Computed values

At the HSE level, Si-site Ti in sinoite (disilicon dinitride oxide) (charge -2, spin 1, about C1 symmetry, nucleus: Si with 1 O at 1.64 Å and 3 N at 1.64 to 1.75 Å, 3.01 Å from the atom with the most spin) (remark: this charge is never the stable one; the ground state is unsure; the isotropic part lacks core polarization) shows an isotropic HFCC of ²⁹Si of -14.8 MHz and an A$_{dip}$(²⁹Si) (A∥ = A$_{iso}$ + 2A_dip) of -0.54 MHz.
According to harmonic transition-state theory on RPBE//rev-vdW-DF2, the reaction IrI* → Ir* + I* on Al/Ir-terminated IrAl(110) has a log10 of the forward rate constant in s⁻¹ at 200 °C of 6.8, a log10 of the forward rate constant in s⁻¹ at 300 °C of 7.8, a log10 of the forward rate constant in s⁻¹ at 400 °C of 8.5 and a log10 of the reverse rate constant in s⁻¹ at 300 °C, per site at unit coverages of 10.8.
At the B2GP-PLYP-D3(BJ)//ωB97X-D3(BJ) level, the dipolar dissociation (DD) channel e⁻ + WF$_3$(OH) → [OH]⁻ + [WF$_3$]⁺ + e⁻ (gas phase) (remark: not checked against measurements; a ground state's spin is unsure) shows a thermodynamic threshold (T = 0 K) of 11.35 eV.
At the PBEsol + transition-state theory with r2SCAN vibrations level, Rh$_2$Si [Pnma, No. 62] (Si-rich by 0.2 at.%) (remark: the same calculation in r2SCAN missed its lab check on diffusion in compounds; a lower path may exist) shows an activation energy for net-transport (not tracer) diffusion of Rh along the a axis at 300 °C of 1.77 eV, a log10 D_Rh (cm²/s) at 100 °C, ∥ a, net transport, not tracer of -29.0, a log10 D_Rh (cm²/s) at 300 °C, ∥ a, net transport, not tracer of -20.7 and a log10 D_Rh (cm²/s) at 400 °C, ∥ a, net transport, not tracer of -18.4.
At the r2SCAN+rVV10 level, a (001) superlattice of rutile TiO2 and GeO2 (1 and 3 cation planes in turn, stress-free, space group Cmmm) (remark: not checked against measurements) shows an effective coordination number of Ge of 6, a max. Ge displacement from ideal site of 0.01 Å and a max. O displacement from ideal site of 0.04 Å.
According to r2SCAN on r2SCAN+rVV10 geometries, intact adsorbed trimethyl(pyrrolidino)silane on α-cristobalite SiO2(101) with 4.9 single silanols per nm² (coverage 0.61 per nm²) has an adsorbate-induced vacuum level shift relative to the adsorbate-free surface of -0.57 eV.
At the HSE06 on r2SCAN geometries level, an O atom (bonded to 1 In and 2 Ga; 3.85 Å from the defect) at an O vacancy (charge 0; the missing O was bonded to 2 Ga and 2 Zn; nearest metals Ga at 1.5 Å, Ga at 1.6 Å, Zn at 2.5 Å, Zn at 3.3 Å and Zn at 3.6 Å) in amorphous InGaZnO4 of low density (5.24 g/cm³) (remark: such values missed their lab check; a learned potential made the glass) shows a C_Q(¹⁷O) of 5.08 MHz.
At the transition-state theory with Eckart tunneling on PBE0-D3(BJ)//ωB97X-D3(BJ) level, the gas-phase oxidative addition IrCl3 + NH3 → IrH(NH2)Cl3 (remark: the same calculation in ωB97M-V missed its lab check on rates; needs a change of spin, so may be far slower; may be far slower at low pressure; the pair may be trapped as a complex; strong spin-orbit coupling is left out) shows a log10(k$_∞$/cm³ molecule⁻¹ s⁻¹) at 100 °C on the triplet surface of -11.7, a log10(k$_∞$/cm³ molecule⁻¹ s⁻¹) at 200 °C on the triplet surface of -12.1, a log10(k$_∞$/cm³ molecule⁻¹ s⁻¹) at 300 °C on the triplet surface of -12.3 and a log10(k$_∞$/cm³ molecule⁻¹ s⁻¹) at 400 °C on the triplet surface of -12.4.
According to r2SCAN+rVV10, nitrogen substituted on the oxygen site at the 180° domain wall on (010) in ferroelectric Pca2_1 HfO$_2$ (3-coordinate O site, defect at (0.25, 0.75, 0.25) of the nonpolar prototype cell, charge state -1, one per 106 Å² of a wall that preserves the tetragonal pattern and polar-layer registry and moves with each O staying in its cation tetrahedron) (remark: not checked against measurements; uncorrected for its images' field, which can attract the wall) has an E$_b$ (wall step through the defect, easier direction) of 0.247 eV, an energy barrier for the domain wall to step through the defect in the harder direction of 0.247 eV, an overall energy barrier for the domain wall to pass the defect, easier direction of 0.648 eV and a highest overall energy barrier for domain-wall motion past the defect in the harder direction of 0.650 eV.
At the ωB97M-V//ωB97X-D3(BJ) level, gaseous WO2I (name: iododioxotungsten) (remark: spin-contaminated) shows a W 5d component of the MO hosting the attached electron after geometry relaxation of the anion of 64 %, a W 6s component of the MO hosting the attached electron after geometry relaxation of the anion of 29 %, an O 2p component of the MO hosting the attached electron after geometry relaxation of the anion of 5 % and an rms radius of the added electron's orbital at the anion equilibrium geometry of 1.6 Å.
At the B2GP-PLYP-D3(BJ)//ωB97X-D3(BJ) level, the gas-phase dissociative ionization e⁻ + Ru(NMe2) → Ru + NMe2⁺ + 2 e⁻ (remark: not checked against measurements; an atom's spin-orbit lowering may be too small; a ground state's spin is unsure; the ion is taken intact, though it has a lower isomer) shows a thermodynamic threshold (T = 0 K) of 11.10 eV.
At the RPBE//rev-vdW-DF2 level, CH$_3$(ads) on δ-Ni$_2$Si(100), Ni termination, axes chosen so that b < a < c (A = 1.05 nm²) (remark: not checked against measurements) shows a mean adsorption energy (per adsorbate, negative for favorable adsorption) at a surface density of 1.0 nm⁻² of -1.64 eV, a mean adsorption energy (per adsorbate, negative for favorable adsorption) at a surface density of 3.8 nm⁻² of -1.57 eV, a mean adsorption energy (per adsorbate, negative for favorable adsorption) at a surface density of 5.7 nm⁻² of -1.50 eV, a mean adsorption energy (per adsorbate, negative for favorable adsorption) at a surface density of 6.7 nm⁻² of -1.47 eV, a mean adsorption energy (per adsorbate, negative for favorable adsorption) at a surface density of 7.6 nm⁻² of -1.42 eV and a mean adsorption energy (per adsorbate, negative for favorable adsorption) at a surface density of 8.6 nm⁻² of -1.27 eV.
At the r2SCAN+rVV10//rev-vdW-DF2 level, surface fragment Al(Me-amd)I2 on the Al/Ni-terminated (110) face of NiAl (Me-amd: N,N'-dimethylacetamidinate) (remark: the same calculation in rev-vdW-DF2 missed its lab check; some starts fell apart, so it may be short-lived) shows an E$_{ad}$ (negative = bound) of -1.91 eV and a formation energy E$_f$ with respect to solid aluminum and gaseous CH$_4$, NH$_3$, HI and H$_2$ of -0.29 eV.
According to r2SCAN+rVV10, a surface N atom (bonded to 3 Ga, and to Si of the adsorbate; 0.2 Å above the adsorbate-free surface's top heavy atom) beside reacted SiMe3(NMe2) (split into C4H12NSi (on Ga and N) and CH3 (on Ga)) on bare GaN(10-10) (coverage 1.01 per nm²) (remark: other products may be lower) has a d$_{min}$(N–Ga) of 1.99 Å, a largest bond length d(N–Ga) of 2.06 Å and a bond length between surface N and adsorbate Si of 1.75 Å.
According to LAK, hcp Ca [P63/mmc] (r2SCAN structure) has a v$_F$ (Fermi-surface average) of 5.37 ×10⁵ m/s.
According to r²SCAN, Sc substituting for Al at the coincidence interface of Al3Sc(111) with N-terminated WC-type TaN(0001) (one antisite atom per 0.87 nm², matched at 1:4 surface cells, rotated by 0°, TaN strained by -1.6% and -1.6%) (remark: not checked against measurements; an idealized interface, with no sites tried inside the TaN; the conductor would break within itself first; the fracture surfaces are metastable) has a free-surface segregation energy of an antisite atom from a substitutional site in bulk Al$_3$Sc to the Al$_3$Sc fracture surface (negative if bound) of -0.68 eV.